{"formula": "ordered VPtS0.5Se3.5", "sg": "Pm", "case": "tellurium-on-selenium substitution (Te_Se) (site 2 of 7), 1 out of 14", "xc": "r2SCAN+D3(BJ)", "lattice constant a [Å]": 5.928, "lattice constant b [Å]": 3.592, "lattice constant c [Å]": 12.04, "mean distance from the doped site to its 3 nearest neighbours [Å]": 2.690, "change in volume per atom [%]": 1.870}
{"formula": "YTaN2 (yttrium tantalum nitride)", "sg": "Pnma", "case": "titanium-on-yttrium substitution (Ti_Y), 1 out of 8", "xc": "DFT-PBEsol", "density of states within about 0.4 eV of the Fermi level [states/eV per atom]": 0.265}
{"formula": "PbBi2Te3Se", "sg": "Pm", "xc": "r2SCAN+rVV10", "electron effective mass [electron masses]": 0.15}
{"formula": "TiCu2Ag2Al intermetallic", "sg": "Amm2", "xc": "PET-MAD-S 1.6 (machine-learned potential)", "formation energy [eV per atom]": -0.06}
{"formula": "Mg4VO5 (magnesium vanadium oxide)", "sg": "I4/m", "case": "(001) surface, t_film = 8.5 Å", "xc": "N12-SX", "remark": "not the ground state", "ionization energy [eV]": 2.52}
{"formula": "LaYAuZn intermetallic", "sg": "P4mm", "case": "neutral missing yttrium atom (v_Y), 32-atom supercell, elemental reference states", "xc": "SevenNet-0 (machine-learned potential)", "formation energy [eV]": 1.07}
{"formula": "PtAuBi2 intermetallic", "sg": "R-3m", "case": "(11-20) surface, t_film = 8.0 Å", "xc": "WC", "work function [eV]": 4.38}
{"formula": "PdAl2 intermetallic", "sg": "Fm-3m", "xc": "HISS", "density of states within about 0.4 eV of the Fermi level [states/eV per atom]": 0.330}
{"formula": "GdLuTi4Ir4 intermetallic", "sg": "Cmmm", "xc": "DFT-r2SCAN", "energy of mixing from GdTi2Ir2 and LuTi2Ir2 in the I4/mmm structure [meV/atom]": 0.203, "Poisson's ratio (Hill average)": 0.393, "longitudinal speed of sound in a polycrystal [km/s]": 4.266, "transverse speed of sound in a polycrystal [km/s]": 1.788, "elastic Debye temperature [K]": 225.3}
{"formula": "(101)-oriented Y2Ti2O5S2 surface", "sg": "I4/mmm", "case": "t_film = 3.7 Å", "xc": "DFT-PBEsol", "surface energy [J/m²]": 0.77}
{"formula": "Mg4Pt5Al intermetallic", "sg": "P4/mmm", "case": "neutral antisite magnesium on the platinum sublattice (Mg_Pt) (site 1 of 3), 40-atom simulation cell", "xc": "DFT-PBEsol", "density of states within about 0.4 eV of the Fermi level [states/eV per atom]": 0.246}
{"formula": "AlZrTe (aluminum zirconium telluride)", "sg": "P4/nmm", "xc": "BLYP", "density of states within about 0.4 eV of the Fermi level [states/eV per atom]": 0.741}
{"formula": "Ta3Te4", "sg": "P63/m", "case": "(0001) surface, 3.6 Å film", "xc": "DFT-HSE06", "calculated band gap [eV]": 0.00}
{"formula": "RuCu4Al5 intermetallic", "sg": "Cm", "case": "neutral antisite copper on the aluminum sublattice (Cu_Al) (next to 5 Cu and 1 Ru), 30-atom supercell, elemental reference states", "xc": "DFT-r2SCAN", "remark": "doubtful: a label or description may not fit the structure that was computed", "formation energy [eV]": 0.80}
{"formula": "AgCu7 intermetallic", "sg": "P2/m", "xc": "DFT-PBEsol", "density of states within about 0.4 eV of the Fermi level [states/eV per atom]": 0.295}
{"formula": "ZrTaNi4Si4 (zirconium tantalum nickel silicide)", "sg": "Cmmm", "xc": "DFT-r2SCAN", "volume [Å³ per atom]": 13.1}